DFT results

Task: estimate the optB88-vdW result for ordered Ba0.5Sr0.5Zn0.5Cd1.5AlSi in P1 (remark: doubtful: it includes the strain energy of another functional's geometry).
Answer: ΔH_mix relative to Sr2ZnCd3Al2Si2 (C2) and Ba2ZnCd3Al2Si2 (C2) 4.011 meV/atom